Calculated properties

compound; space group; system; functional; result
Rb3GdV2O8; P-3m1; -; r2SCAN+SOC; "magneto-crystalline anisotropy energy density K_MCA -0.018 MJ/m³; magnetocrystalline anisotropy (MCA) -0.028 meV per magnetic atom"
P4/nmm Bi2OS2(001) on P21/m HfSe3(001); -; -; r2SCAN+rVV10 with HSE06 band edges; "Ev(film) - Ev(substrate) 0.35 eV; Ec(film) - Ec(substrate) 0.21 eV"
Co2RhIr intermetallic; #99; -; r2SCAN+SOC; "magneto-crystalline anisotropy energy density K_MCA 4.29 MJ/m³; magnetocrystalline anisotropy (MCA) 0.67 meV per magnetic atom"
Ru0.125Zn0.875O; #186; random-alloy phase; r2SCAN; "mixing energy per atom (ΔE_mix) 76.7 meV/atom; regular solution parameter Ω 1.403 eV per shared site; net spin moment ms 0.19 μB per atom; volume expansion relative to Vegard's rule 2.4 %"
MnPt7Ge2Bi2; I4/mmm; -; r2SCAN+SOC; "orbital moment per Mn atom (M ∥ c) 0.039 μB; orbital moment per Ge atom (M ∥ c) -0.002 μB; orbital moment of Mn for a-axis magnetisation 0.024 μB; orbital moment of Ge for a-axis magnetisation 0.004 μB"
cobalt nickel zinc carbide Co2NiZnC; #123; -; r2SCAN+SOC; "magneto-crystalline anisotropy energy density K_MCA 1.27 MJ/m³; magnetocrystalline anisotropy (MCA) 0.21 meV per magnetic atom"
VNi5Pd2 intermetallic; #55; -; r2SCAN+SOC; "μ_orb of Pd (spins ∥ b) 0.011 μB; orbital moment of V for a-axis magnetisation -0.004 μB; orbital moment of Pd for a-axis magnetisation 0.010 μB"
AuZn2 intermetallic; #139; Mössbauer hyperfine parameters of 197Au; r2SCAN; "gold quadrupole splitting Δ -2.23 mm/s; principal EFG component Vzz at the Au site -21.0 ×10²¹ V/m²; EFG asymmetry (Au) 0.00"